adlayer of MoCp on Si-terminated tetragonal MoSi2(112), 1.65 nm² cell
functional: optB88-vdW//rev-vdW-DF2
remark: not checked against measurements; a forced packing, past saturation
mean formation energy per adsorbate (4.2 per nm², against Mo(s), CH4(g) and H2(g)): 4.36 eV
mean formation energy per adsorbate (4.8 per nm², against Mo(s), CH4(g) and H2(g)): 4.94 eV

OH adsorbed on Ir(111), 1.03 nm² cell
functional: optB88-vdW//rev-vdW-DF2
remark: lies above a mixture of thinner and denser layers in rev-vdW-DF2
mean formation energy per adsorbate (5.8 per nm², against H2O(g) and H2(g)): -0.07 eV
mean formation energy per adsorbate (7.8 per nm², against H2O(g) and H2(g)): -0.04 eV
mean formation energy per adsorbate (11.6 per nm², against H2O(g) and H2(g)): -0.07 eV
mean formation energy per adsorbate (13.6 per nm², against H2O(g) and H2(g)): -0.08 eV

an adlayer of atomic Al on Ni(111), 0.85 nm² cell
functional: rev-vdW-DF2
remark: not checked against measurements
mean formation energy per adsorbate (1.2 per nm², against Al(s)): -0.64 eV
mean formation energy per adsorbate (9.4 per nm², against Al(s)): -0.91 eV
mean formation energy per adsorbate (11.8 per nm², against Al(s)): -0.86 eV
mean formation energy per adsorbate (14.2 per nm², against Al(s)): -0.82 eV
mean formation energy per adsorbate (15.3 per nm², against Al(s)): -0.77 eV
mean formation energy per adsorbate (18.9 per nm², against Al(s)): -0.41 eV

NH adsorbed on Co(0001), 0.85 nm² cell
functional: optB88-vdW//rev-vdW-DF2
remark: not checked against measurements
mean formation energy per adsorbate (15.3 per nm², against NH3(g) and H2(g)): 0.28 eV
mean formation energy per adsorbate (16.5 per nm², against NH3(g) and H2(g)): 0.43 eV
mean formation energy per adsorbate (18.8 per nm², against NH3(g) and H2(g)): 0.68 eV

adlayer of TiCp on Si-terminated C49-TiSi2(021) (axes a < c < b), 1.9 nm² cell
functional: rev-vdW-DF2
remark: not checked against measurements; a forced packing, past saturation; the program warned about an electronic state
mean formation energy per adsorbate (4.7 per nm², against Ti(s), CH4(g) and H2(g)): 4.20 eV

an adlayer of atomic F on Ni-terminated δ-Ni2Si(100) (axes b < a < c), 1.05 nm² cell
functional: optB88-vdW//rev-vdW-DF2
remark: not checked against measurements
mean formation energy per adsorbate (1.0 per nm², against F2(g)): -3.60 eV
mean formation energy per adsorbate (3.8 per nm², against F2(g)): -3.55 eV

BH adsorbed on Ru(101̄5), 1.35 nm² cell
functional: optB88-vdW//rev-vdW-DF2
remark: lies above a mixture of thinner and denser layers in rev-vdW-DF2
mean formation energy per adsorbate (8.9 per nm², against BH3(g) and H2(g)): -1.81 eV

an adlayer of CH3C on Mo(111), 1.2 nm² cell
functional: optB88-vdW//rev-vdW-DF2
remark: a forced packing, past saturation
mean formation energy per adsorbate (11.6 per nm², against CH4(g) and H2(g)): 2.08 eV

OH adlayer on Al-terminated RuAl(100), 1.07 nm² cell
functional: rev-vdW-DF2
remark: not checked against measurements
mean formation energy per adsorbate (0.9 per nm², against H2O(g) and H2(g)): -1.37 eV
mean formation energy per adsorbate (3.7 per nm², against H2O(g) and H2(g)): -1.54 eV
mean formation energy per adsorbate (5.6 per nm², against H2O(g) and H2(g)): -1.54 eV
mean formation energy per adsorbate (7.4 per nm², against H2O(g) and H2(g)): -1.44 eV
mean formation energy per adsorbate (14.9 per nm², against H2O(g) and H2(g)): -1.16 eV

Si/θ-CuAl₂(001) adlayer system with atomic Si on the Al termination, 1.46 nm² cell
functional: r2SCAN+rVV10//rev-vdW-DF2
remark: not checked against measurements
mean formation energy per adsorbate (0.7 per nm², against SiH4(g) and H2(g)): -0.39 eV
mean formation energy per adsorbate (2.7 per nm², against SiH4(g) and H2(g)): -0.32 eV
mean formation energy per adsorbate (5.5 per nm², against SiH4(g) and H2(g)): -0.13 eV
mean formation energy per adsorbate (8.2 per nm², against SiH4(g) and H2(g)): -0.01 eV
mean formation energy per adsorbate (13.7 per nm², against SiH4(g) and H2(g)): 0.10 eV
mean formation energy per adsorbate (19.2 per nm², against SiH4(g) and H2(g)): 0.23 eV

C₂H₅(ads) on Al₃Sc(111), mixed Al–Sc termination, 1.16 nm² cell
functional: rev-vdW-DF2
remark: not checked against measurements
mean formation energy per adsorbate (7.7 per nm², against CH4(g) and H2(g)): 1.44 eV
mean formation energy per adsorbate (8.6 per nm², against CH4(g) and H2(g)): 1.61 eV
mean formation energy per adsorbate (10.3 per nm², against CH4(g) and H2(g)): 1.90 eV

an adlayer of SiH on Ru/Si-terminated CsCl-type RuSi(110), 0.97 nm² cell
functional: rev-vdW-DF2
remark: not checked against measurements; at best metastable in rev-vdW-DF2
mean formation energy per adsorbate (9.3 per nm², against SiH4(g) and H2(g)): -0.58 eV